amorphous indium gallium zinc oxide with an atomic ratio of In:Ga:Zn = 2:1:2, O atom (neighbours Ga at 1.83 Å (which has 4 O), Ga at 1.86 Å (5 O), Zn at 2.11 Å (5 O); 3.39 Å from the defect) at an O vacancy (charge 0; the missing O was bonded to 2 In and 2 Zn; nearest metals In at 2.0 Å, In at 2.2 Å, Zn at 2.6 Å, Zn at 3.1 Å and In at 3.7 Å), 1 eV broadening, energy scale calibrated to ZnO's measured peak / r2SCAN with half a core hole (remark: such values missed their lab check; a learned potential made the glass; it may ionize in a larger cell) / onset of the O K-edge absorption (where the cross-section reaches 0.25 Mb) 532.74 eV / centroid of the O K-edge absorption (over 528 to 548 eV) 538.91 eV / peak energy of the O K-edge absorption (1st of 2 peaks) 534.8 eV / peak energy of the O K-edge absorption (2nd of 2 peaks) 538.8 eV
amorphous In-Ga-Zn oxide (In:Ga:Zn = 5:1:6), O atom (neighbours Zn at 1.96 Å (which has 3 O), Zn at 1.97 Å (4 O), In at 2.11 Å (5 O), In at 2.16 Å (5 O); 2.71 Å from the defect) at an O vacancy (charge 0; the missing O was bonded to 2 In and 2 Zn; nearest metals Zn at 1.7 Å, In at 1.8 Å, In at 2.0 Å, Zn at 2.4 Å and Zn at 3.1 Å), 1 eV broadening, energy scale calibrated to ZnO's measured peak / r2SCAN with half a core hole (remark: such values missed their lab check; a learned potential made the glass) / onset of the O K-edge absorption (where the cross-section reaches 0.25 Mb) 532.07 eV / centroid of the O K-edge absorption (over 528 to 548 eV) 538.47 eV / peak energy of the O K-edge absorption (1st of 5 peaks) 533.9 eV / peak energy of the O K-edge absorption (2nd of 5 peaks) 536.2 eV / peak energy of the O K-edge absorption (3rd of 5 peaks) 538.1 eV / peak energy of the O K-edge absorption (4th of 5 peaks) 541.0 eV
amorphous InGaZnO4, O atom (neighbours Ga at 1.86 Å (which has 5 O), Zn at 1.93 Å (4 O), Zn at 1.98 Å (5 O)), defect-free, quenched sample 6, 1 eV broadening, energy scale calibrated to ZnO's measured peak / LAK with a full core hole on r2SCAN geometries (remark: such values missed their lab check; a learned potential made the glass) / onset of the O K-edge absorption (where the cross-section reaches 0.25 Mb) 531.80 eV / centroid of the O K-edge absorption (over 528 to 548 eV) 538.54 eV / peak energy of the O K-edge absorption (1st of 4 peaks) 534.1 eV / peak energy of the O K-edge absorption (2nd of 4 peaks) 536.1 eV / peak energy of the O K-edge absorption (3rd of 4 peaks) 540.2 eV / peak energy of the O K-edge absorption (4th of 4 peaks) 545.8 eV
amorphous indium gallium zinc oxide with an atomic ratio of In:Ga:Zn = 1:2:1, O atom (neighbours Ga at 1.85 Å (which has 4 O), Ga at 1.99 Å (5 O), In at 2.24 Å (6 O), In at 2.47 Å (6 O); 2.54 Å from the defect) at an O vacancy (charge +2; the missing O was bonded to 1 In and 2 Ga; nearest metals Ga at 2.1 Å, In at 2.4 Å, Ga at 2.5 Å, Ga at 3.2 Å and Ga at 3.4 Å), 1 eV broadening, energy scale calibrated to ZnO's measured peak / r2SCAN with a full core hole (remark: such values missed their lab check; a learned potential made the glass) / onset of the O K-edge absorption (where the cross-section reaches 0.25 Mb) 532.30 eV / centroid of the O K-edge absorption (over 528 to 548 eV) 538.52 eV / peak energy of the O K-edge absorption (1st of 2 peaks) 533.7 eV / peak energy of the O K-edge absorption (2nd of 2 peaks) 539.1 eV
amorphous indium gallium zinc oxide with an atomic ratio of In:Ga:Zn = 3:1:1, O atom (of a hydroxyl; neighbours In at 2.13 Å (which has 6 O), In at 2.18 Å (6 O), In at 2.25 Å (6 O); H at 0.975 Å; 0.98 Å from the defect) at interstitial H (charge +1; as a hydroxyl; nearest metals In at 2.4 Å, In at 2.5 Å, In at 2.6 Å, Ga at 3.1 Å and In at 3.1 Å), 1 eV broadening, energy scale calibrated to ZnO's measured peak / r2SCAN with a full core hole (remark: such values missed their lab check; a learned potential made the glass) / onset of the O K-edge absorption (where the cross-section reaches 0.25 Mb) 534.00 eV / centroid of the O K-edge absorption (over 528 to 548 eV) 539.43 eV / peak energy of the O K-edge absorption (1st of 2 peaks) 536.1 eV / peak energy of the O K-edge absorption (2nd of 2 peaks) 539.5 eV
Ga2O3 (amorphous), O atom (neighbours Ga at 1.88 Å (which has 5 O), Ga at 1.92 Å (5 O), Ga at 1.96 Å (5 O)), defect-free, quenched sample 4, 1 eV broadening, energy scale calibrated to ZnO's measured peak / r2SCAN with a full core hole (remark: such values missed their lab check; a learned potential made the glass) / onset of the O K-edge absorption (where the cross-section reaches 0.25 Mb) 532.33 eV / centroid of the O K-edge absorption (over 528 to 548 eV) 538.95 eV / peak energy of the O K-edge absorption (1st of 2 peaks) 534.1 eV / peak energy of the O K-edge absorption (2nd of 2 peaks) 540.6 eV
amorphous indium gallium zinc oxide with an atomic ratio of In:Ga:Zn = 1:1:2, random O atom, defect-free / r2SCAN with a full core hole (remark: such values missed their lab check; a learned potential made the glass) / onset of the O K-edge absorption (where the cross-section reaches 0.25 Mb, with 1 eV broadening, calibrated to ZnO's measured peak, mean over 32 sites) 532.07 eV / onset of the O K-edge absorption (where the cross-section reaches 0.25 Mb, with 1 eV broadening, calibrated to ZnO's measured peak, lowest of 32 sites) 531.24 eV / onset of the O K-edge absorption (where the cross-section reaches 0.25 Mb, with 1 eV broadening, calibrated to ZnO's measured peak, highest of 32 sites) 532.68 eV / scatter (1σ) of the onset of the O K-edge absorption (over 32 sites) 0.37 eV / onset of the O K-edge absorption (where the cross-section reaches 0.25 Mb, with 1 eV broadening, calibrated to ZnO's measured peak, mean over the 3 sites where it's bonded to 2 Ga and 1 Zn) 532.59 eV / onset of the O K-edge absorption (where the cross-section reaches 0.25 Mb, with 1 eV broadening, calibrated to ZnO's measured peak, mean over the 4 sites where it's bonded to 1 Ga and 2 Zn) 532.27 eV
amorphous indium gallium zinc oxide with an atomic ratio of In:Ga:Zn = 3:1:2, O atom (neighbours Zn at 1.92 Å (which has 4 O), Zn at 2.08 Å (4 O), In at 2.17 Å (6 O), In at 2.24 Å (5 O); 1.94 Å from the defect) at an O vacancy (charge +2; the missing O was bonded to 2 In and 1 Zn; nearest metals Zn at 2.0 Å, In at 2.3 Å, In at 2.6 Å, Ga at 3.2 Å and Zn at 3.3 Å), 1 eV broadening, energy scale calibrated to ZnO's measured peak / r2SCAN with half a core hole (remark: such values missed their lab check; a learned potential made the glass) / onset of the O K-edge absorption (where the cross-section reaches 0.25 Mb) 531.70 eV / centroid of the O K-edge absorption (over 528 to 548 eV) 538.49 eV / peak energy of the O K-edge absorption (1st of 3 peaks) 534.1 eV / peak energy of the O K-edge absorption (2nd of 3 peaks) 537.5 eV / peak energy of the O K-edge absorption (3rd of 3 peaks) 543.9 eV
amorphous In-Ga-Zn oxide (In:Ga:Zn = 10:1:1), O atom (of a hydroxyl; neighbours Zn at 2.13 Å (which has 5 O), In at 2.20 Å (6 O), In at 2.28 Å (5 O); H at 1.003 Å; 1.0 Å from the defect) at interstitial H (charge +1; as a hydroxyl; nearest metals Zn at 2.4 Å, In at 2.6 Å, Ga at 2.6 Å, In at 2.7 Å and In at 2.8 Å), 1 eV broadening, energy scale calibrated to ZnO's measured peak / r2SCAN with a full core hole (remark: such values missed their lab check; a learned potential made the glass) / onset of the O K-edge absorption (where the cross-section reaches 0.25 Mb) 533.34 eV / centroid of the O K-edge absorption (over 528 to 548 eV) 539.31 eV / peak energy of the O K-edge absorption (1st of 2 peaks) 535.2 eV / peak energy of the O K-edge absorption (2nd of 2 peaks) 539.0 eV
amorphous indium gallium zinc oxide with an atomic ratio of In:Ga:Zn = 4:2:3, O atom (neighbours In at 2.10 Å (which has 6 O), In at 2.11 Å (6 O), In at 2.17 Å (6 O), Zn at 2.34 Å (5 O)), defect-free, quenched sample 2, 1 eV broadening, energy scale calibrated to ZnO's measured peak / r2SCAN with half a core hole (remark: such values missed their lab check; a learned potential made the glass) / onset of the O K-edge absorption (where the cross-section reaches 0.25 Mb) 531.26 eV / centroid of the O K-edge absorption (over 528 to 548 eV) 538.45 eV / peak energy of the O K-edge absorption (1st of 3 peaks) 533.3 eV / peak energy of the O K-edge absorption (2nd of 3 peaks) 540.2 eV / peak energy of the O K-edge absorption (3rd of 3 peaks) 547.1 eV
amorphous indium gallium zinc oxide with an atomic ratio of In:Ga:Zn = 1:3:6, O atom (neighbours Ga at 1.76 Å (which has 3 O), In at 2.08 Å (5 O), Zn at 2.11 Å (4 O); 3.23 Å from the defect) at an O vacancy (charge +2; the missing O was bonded to 2 Ga and 2 Zn; nearest metals Zn at 2.4 Å, Ga at 2.4 Å, Zn at 2.5 Å, Ga at 3.0 Å and Zn at 3.1 Å), 1 eV broadening, energy scale calibrated to ZnO's measured peak / r2SCAN with half a core hole (remark: such values missed their lab check; a learned potential made the glass) / onset of the O K-edge absorption (where the cross-section reaches 0.25 Mb) 531.03 eV / centroid of the O K-edge absorption (over 528 to 548 eV) 538.58 eV / peak energy of the O K-edge absorption (1st of 4 peaks) 532.6 eV / peak energy of the O K-edge absorption (2nd of 4 peaks) 535.2 eV / peak energy of the O K-edge absorption (3rd of 4 peaks) 540.9 eV / peak energy of the O K-edge absorption (4th of 4 peaks) 544.7 eV
amorphous indium gallium zinc oxide with an atomic ratio of In:Ga:Zn = 4:1:1, O atom (neighbours Zn at 1.94 Å (which has 5 O), In at 2.10 Å (6 O), In at 2.19 Å (6 O), In at 2.27 Å (6 O)), defect-free, quenched sample 4, 1 eV broadening, energy scale calibrated to ZnO's measured peak / r2SCAN with a full core hole (remark: such values missed their lab check; a learned potential made the glass) / onset of the O K-edge absorption (where the cross-section reaches 0.25 Mb) 531.95 eV / centroid of the O K-edge absorption (over 528 to 548 eV) 538.42 eV / peak energy of the O K-edge absorption (1st of 2 peaks) 533.9 eV / peak energy of the O K-edge absorption (2nd of 2 peaks) 538.5 eV
amorphous indium gallium zinc oxide with an atomic ratio of In:Ga:Zn = 2:1:1, O atom (neighbours Ga at 2.03 Å (which has 5 O), In at 2.03 Å (4 O), In at 2.14 Å (5 O), In at 2.39 Å (7 O); 2.75 Å from the defect) at an O vacancy (charge +2; the missing O was bonded to 3 In and 1 Zn; nearest metals In at 2.4 Å, Zn at 2.5 Å, In at 2.6 Å, In at 2.6 Å and In at 3.4 Å), 1 eV broadening, energy scale calibrated to ZnO's measured peak / r2SCAN with a full core hole (remark: such values missed their lab check; a learned potential made the glass) / onset of the O K-edge absorption (where the cross-section reaches 0.25 Mb) 531.26 eV / centroid of the O K-edge absorption (over 528 to 548 eV) 538.80 eV / peak energy of the O K-edge absorption (1st of 3 peaks) 532.5 eV / peak energy of the O K-edge absorption (2nd of 3 peaks) 535.2 eV / peak energy of the O K-edge absorption (3rd of 3 peaks) 540.4 eV
amorphous In-Ga-Zn oxide (In:Ga:Zn = 5:1:3), O atom (neighbours Ga at 1.82 Å (which has 4 O), In at 2.08 Å (5 O), In at 2.18 Å (6 O)), defect-free, quenched sample 3, 1 eV broadening, energy scale calibrated to ZnO's measured peak / r2SCAN with half a core hole (remark: such values missed their lab check; a learned potential made the glass) / onset of the O K-edge absorption (where the cross-section reaches 0.25 Mb) 531.55 eV / centroid of the O K-edge absorption (over 528 to 548 eV) 538.92 eV / peak energy of the O K-edge absorption (1st of 5 peaks) 533.7 eV / peak energy of the O K-edge absorption (2nd of 5 peaks) 537.3 eV / peak energy of the O K-edge absorption (3rd of 5 peaks) 539.1 eV / peak energy of the O K-edge absorption (4th of 5 peaks) 541.2 eV
amorphous indium gallium zinc oxide with an atomic ratio of In:Ga:Zn = 2:2:1, O atom (neighbours Ga at 1.81 Å (which has 4 O), Zn at 1.91 Å (4 O), In at 2.11 Å (6 O)), defect-free, quenched sample 3, 1 eV broadening, energy scale calibrated to ZnO's measured peak / r2SCAN with a full core hole (remark: such values missed their lab check; a learned potential made the glass) / onset of the O K-edge absorption (where the cross-section reaches 0.25 Mb) 532.18 eV / centroid of the O K-edge absorption (over 528 to 548 eV) 538.76 eV / peak energy of the O K-edge absorption (1st of 3 peaks) 533.8 eV / peak energy of the O K-edge absorption (2nd of 3 peaks) 538.3 eV / peak energy of the O K-edge absorption (3rd of 3 peaks) 541.1 eV
a-InGaO (In:Ga = 1:1), O atom (neighbours Ga at 1.83 Å (which has 4 O), In at 2.15 Å (6 O), In at 2.17 Å (6 O)), defect-free, quenched sample 3, 1 eV broadening, energy scale calibrated to ZnO's measured peak / r2SCAN with half a core hole (remark: such values missed their lab check; a learned potential made the glass) / onset of the O K-edge absorption (where the cross-section reaches 0.25 Mb) 531.85 eV / centroid of the O K-edge absorption (over 528 to 548 eV) 538.32 eV / peak energy of the O K-edge absorption (1st of 2 peaks) 535.1 eV / peak energy of the O K-edge absorption (2nd of 2 peaks) 540.1 eV
a-InZnO (In:Zn = 1:1), O atom (neighbours Zn at 2.03 Å (which has 4 O), In at 2.09 Å (5 O), In at 2.19 Å (6 O), In at 2.27 Å (6 O)), defect-free, quenched sample 1, 1 eV broadening, energy scale calibrated to ZnO's measured peak / LAK with a full core hole on r2SCAN geometries (remark: such values missed their lab check; a learned potential made the glass) / onset of the O K-edge absorption (where the cross-section reaches 0.25 Mb) 531.60 eV / centroid of the O K-edge absorption (over 528 to 548 eV) 538.19 eV / peak energy of the O K-edge absorption (1st of 3 peaks) 533.7 eV / peak energy of the O K-edge absorption (2nd of 3 peaks) 536.1 eV / peak energy of the O K-edge absorption (3rd of 3 peaks) 538.6 eV
amorphous In-Ga-Zn oxide (In:Ga:Zn = 1:3:2), O atom (neighbours Ga at 1.87 Å (which has 4 O), Zn at 1.90 Å (4 O), Zn at 1.96 Å (4 O), Zn at 1.98 Å (4 O)), defect-free, quenched sample 1, 1 eV broadening, energy scale calibrated to ZnO's measured peak / r2SCAN with a full core hole (remark: such values missed their lab check; a learned potential made the glass) / onset of the O K-edge absorption (where the cross-section reaches 0.25 Mb) 532.95 eV / centroid of the O K-edge absorption (over 528 to 548 eV) 539.36 eV / peak energy of the O K-edge absorption (1st of 3 peaks) 535.6 eV / peak energy of the O K-edge absorption (2nd of 3 peaks) 538.6 eV / peak energy of the O K-edge absorption (3rd of 3 peaks) 542.5 eV
a-InGaO (In:Ga = 3:1), O atom (neighbours Ga at 1.82 Å (which has 4 O), In at 2.13 Å (6 O), In at 2.28 Å (6 O)), defect-free, quenched sample 3, 1 eV broadening, energy scale calibrated to ZnO's measured peak / r2SCAN with half a core hole (remark: such values missed their lab check; a learned potential made the glass) / onset of the O K-edge absorption (where the cross-section reaches 0.25 Mb) 531.85 eV / centroid of the O K-edge absorption (over 528 to 548 eV) 538.68 eV / peak energy of the O K-edge absorption (1st of 2 peaks) 533.9 eV / peak energy of the O K-edge absorption (2nd of 2 peaks) 538.1 eV
amorphous In-Ga-Zn oxide (In:Ga:Zn = 1:1:4), O atom (neighbours Zn at 1.96 Å (which has 4 O), Zn at 1.97 Å (4 O), Zn at 2.01 Å (4 O), In at 2.22 Å (6 O)), defect-free, quenched sample 1, 1 eV broadening, energy scale calibrated to ZnO's measured peak / LAK with a full core hole on r2SCAN geometries (remark: such values missed their lab check; a learned potential made the glass) / onset of the O K-edge absorption (where the cross-section reaches 0.25 Mb) 531.65 eV / centroid of the O K-edge absorption (over 528 to 548 eV) 538.64 eV / peak energy of the O K-edge absorption (1st of 4 peaks) 533.0 eV / peak energy of the O K-edge absorption (2nd of 4 peaks) 536.0 eV / peak energy of the O K-edge absorption (3rd of 4 peaks) 539.4 eV / peak energy of the O K-edge absorption (4th of 4 peaks) 546.8 eV
a-InZnO (In:Zn = 1:3), O atom (neighbours Zn at 1.94 Å (which has 4 O), Zn at 2.02 Å (5 O), Zn at 2.03 Å (4 O), Zn at 2.07 Å (4 O)), defect-free, quenched sample 2, 1 eV broadening, energy scale calibrated to ZnO's measured peak / r2SCAN with a full core hole (remark: such values missed their lab check; a learned potential made the glass) / onset of the O K-edge absorption (where the cross-section reaches 0.25 Mb) 532.11 eV / centroid of the O K-edge absorption (over 528 to 548 eV) 538.59 eV / peak energy of the O K-edge absorption (1st of 3 peaks) 534.0 eV / peak energy of the O K-edge absorption (2nd of 3 peaks) 542.3 eV / peak energy of the O K-edge absorption (3rd of 3 peaks) 546.9 eV
In2O3 (amorphous), O atom (neighbours In at 2.04 Å (which has 5 O), In at 2.07 Å (5 O), In at 2.16 Å (5 O); 2.89 Å from the defect) at an O vacancy (charge 0; the missing O was bonded to 4 In; nearest metals In at 1.6 Å, In at 2.1 Å, In at 2.1 Å and In at 2.7 Å), 1 eV broadening, energy scale calibrated to ZnO's measured peak / r2SCAN with a full core hole (remark: such values missed their lab check; a learned potential made the glass; it may ionize in a larger cell) / onset of the O K-edge absorption (where the cross-section reaches 0.25 Mb) 531.04 eV / centroid of the O K-edge absorption (over 528 to 548 eV) 538.26 eV / peak energy of the O K-edge absorption (1st of 3 peaks) 532.9 eV / peak energy of the O K-edge absorption (2nd of 3 peaks) 537.2 eV / peak energy of the O K-edge absorption (3rd of 3 peaks) 544.1 eV